Computed values

formula; symmetry; system; theory; result
orthorhombic WSnO5; Pmn21, orthorhombic; -2.4% uniaxial strain along [001]; PET-OMat-S (machine-learned potential); volume 14.4 Å³/atom
orthorhombic ordered W0.5Mo0.5O3; Pmc21, orthorhombic; +1.5% biaxial strain in the (001) plane, other dimensions held; vdW-DF-C09; harmonic average of the effective mass of holes over crystal directions 1.754 m₀